Computed values

compound  method  remark  per-path rate constant for hopping in the direction with the second-lowest barrier at 25 °C [s⁻¹]  per-path rate constant for hopping in the direction with the second-lowest barrier at 100 °C [s⁻¹]  per-path rate constant for hopping in the direction with the second-lowest barrier at 250 °C [s⁻¹]  per-path rate constant for hopping in the direction with the second-lowest barrier at 400 °C [s⁻¹]
Au adatom on W(211)  transition-state theory on RPBE with PBEsol's prefactor  the same calculation in r2SCAN+rVV10 missed its lab check on barriers  3.9e+07  2.8e+08  2.7e+09  9.5e+09